Substitutional Ta on the Zr site (Ta_Zr) in MgZrPtAg [F-43m] (on 1 of 8 sublattice sites) was studied in DFT-r2SCAN, where its substitution energy equals 1.38 eV.
Substitutional Sc on the Ti site (Sc_Ti) in TiS [P-6m2] (on 1 of 18 sublattice sites) was studied in DFT-HSE06 (remark: doubtful: it includes the strain energy of another functional's geometry), where its substitution energy equals -0.25 eV.
Substitutional Rh on the Zn site (Rh_Zn) in stannite Cu2ZnSnS4 (on 1 of 4 sublattice sites) was studied in DFT (LDA) (remark: doubtful: it includes the strain energy of another functional's geometry), where its substitution energy equals 1.92 eV.
Substitutional Pd on the Co site (Pd_Co) in Ta2Co [I4/mcm] (on 1 of 8 sublattice sites) was studied in PET-OMat-S (machine-learned potential), where its substitution energy equals 0.43 eV.
As substituting for Si (3-fold site) in Hf2Ni2Si3 [P21/m] (1 in 12) was studied in DFT-r2SCAN, where its substitution energy equals 0.80 eV.
Within DFT (LDA), substitutional Bi on the S site (Bi_S) in chalcopyrite CuInS2 [I-42d] (on 1 of 16 sublattice sites) (remark: doubtful: it includes the strain energy of another functional's geometry) is found to have a substitution energy of 2.32 eV.
Within DFT-PBEsol, substitutional Pd on the Ru site (Pd_Ru) in SrRu2P2 [I4/mmm] (on 1 of 10 sublattice sites) is found to have a substitution energy of 0.32 eV.
Within DFT-HSE06, substitutional P on the Se site (P_Se) (site 5 of 8) in TaSn2PtSe8 [P3m1] (on 1 of 32 sublattice sites) (remark: doubtful: it includes the strain energy of another functional's geometry) is found to have a substitution energy of 1.05 eV.